Computed values

Task: estimate the r²SCAN result for monoclinic CCa$_2$N$_2$Te (space group C2/m, No. 12).
Answer: ΔE$_f$ -1.28 eV per atom

Task: estimate the r²SCANh result for CaBeNF (space group I212121).
Answer: ΔE$_f$ -1.99 eV per atom

Q: What does r²SCAN give for Mg4H(BH4)7 (space group Cm)?
A: The ΔE$_f$ is -0.25 eV per atom.

Task: estimate the HSE06+D3 result for tetragonal BiLaO$_2$Se (space group I4mm, No. 107).
Answer: ΔE$_f$ -2.19 eV per atom

Task: estimate the r²SCAN+U result for cubic CaF$_6$Rb$_2$V (space group Fm-3m, No. 225).
Answer: ΔE$_f$ -3.41 eV per atom

Q: What does HSE06 give for NaLaCdF6 (space group P3)?
A: The ΔE$_f$ is -3.32 eV per atom.

Task: estimate the r²SCAN+rVV10 result for rhombohedral K$_2$O$_6$OsTa (space group R-3m, No. 166).
Answer: ΔE$_f$ -2.25 eV per atom

Q: What does r²SCAN+U+rVV10 give for KMn2Cl6 (space group I-42m)?
A: The ΔE$_f$ is -1.57 eV per atom.

Q: What does HSEsol give for triclinic Cs$_2$NaP$_7$ (space group P1, No. 1)?
A: The ΔE$_f$ is -0.39 eV per atom.

Task: estimate the PBE result for monoclinic Ag$_2$S$_3$Te (space group Cc, No. 9).
Answer: ΔE$_f$ -0.04 eV per atom

Task: estimate the PBE result for LaPtPb (space group P-62m).
Answer: ΔE$_f$ -0.88 eV per atom

Q: What does r²SCAN give for tetragonal F$_{13}$Hg$_7$ (space group I4/mmm, No. 139)?
A: The ΔE$_f$ is -1.52 eV per atom.